Compound	Symmetry	Case	Theory	Remark	Result
Au	Fm-3m	free-standing 0.71 nm thick (111) film, 3 atomic layers, with 6.8 O atoms/nm² adsorbed in an ordered layer on the top face	r²SCAN	partly reconstructed from the ideal cut; the adsorbed layer is unstable against desorbing as molecules	density of states at the Fermi energy per conductor atom 0.301 states/(eV atom)
Al3Sc	Pm-3m, no. 221	randomly placed Mg atoms on Al sites, Al-site fraction 16%, overall site fraction 12.0/100	GGA-PBEsol	-	density of states at the Fermi level 0.35 states/(eV atom)